First-principles data

Calculations on the (11-20) surface of InGa3N2As2 (P3m1) (7.2 Å film) with HSE06 hybrid DFT yield a theoretical VBM–CBM gap of 1.20 eV.
Calculations on the (100) surface of In2Ga2AlAs5 (I-4m2) (8.2 Å film) with HSE06 hybrid DFT yield a theoretical VBM–CBM gap of 1.59 eV.
Calculations on the (001) surface of Hf4NO (P21/c) (14.0 Å film) with HISS yield a theoretical VBM–CBM gap of 0.00 eV.
With GGA-PBEsol, we obtain for Mg3WRh4 (1 0 0) (I4/mmm) (6.5 Å thick film) a theoretical VBM–CBM gap of 0.00 eV.
With HSE06 hybrid DFT, we obtain for IrNi (10-10) (R-3m) (5.3 Å thick film) a theoretical VBM–CBM gap of 0.00 eV.
With GGA-PBEsol, we obtain for BaTeS3 (Pnma) a theoretical VBM–CBM gap of 1.75 eV.
With r2SCAN meta-GGA, we obtain for the (010) surface of In4AlP2Sb3 (Cm) (4.4 Å film) a theoretical VBM–CBM gap of 1.70 eV.
With optB86b-vdW, we obtain for a (110) surface slab of MgInSnBi (thickness t ≈ 7 Å (ordered-cell indices)) a theoretical VBM–CBM gap of 0.00 eV.
Calculations on MnNi3 (0001) (R-3m) (4.0 Å thick film) with HSE06 hybrid DFT yield a theoretical VBM–CBM gap of 0.00 eV. Experimentally, bulk MnNi3 (ordered fcc, Pm-3m) has a band gap of 0 eV (metallic, no gap).
With DFT-LDA, we obtain for a free-standing 2D crystal of HfSbS4 (C2/m) (1L nanosheet) a theoretical VBM–CBM gap of 0.00 eV.
With r2SCAN meta-GGA, we obtain for Sr3Mn2NiO9 (P-3m1) a theoretical VBM–CBM gap of 0.00 eV.
With r2SCAN meta-GGA, we obtain for Ni2PtI9 (P3) a theoretical VBM–CBM gap of 0.00 eV.
With HSE06 hybrid DFT, we obtain for Au2CuZn4 (0001) (R-3m) (20.4 Å thick film) a theoretical VBM–CBM gap of 0.00 eV.
Calculations on Sc3BC3 (1 1 0) (P4/mmm) (11.7 Å thick film) with DFT-LDA yield a theoretical VBM–CBM gap of 0.00 eV.
Calculations on Hf2Ta2Se2TeS5 (Cm) with r2SCAN+rVV10 yield a theoretical VBM–CBM gap of 0.00 eV.
With HSE06 hybrid DFT, we obtain for Ca5MnP4 (0 1 0) (Cm) (6.1 Å thick film) (remark: not the ground state) a theoretical VBM–CBM gap of 0.52 eV.